DFT results

formula  case  theory  remark  impurity segregation energy from substitutional solution in bulk molybdenum, energetically most favourable site (negative if bound) [eV]
Ir at the bcc Mo Σ5 (310)[001] symmetric tilt GB  one solute per 0.78 nm² of boundary area  r2SCAN meta-GGA  this method missed its lab check  -0.85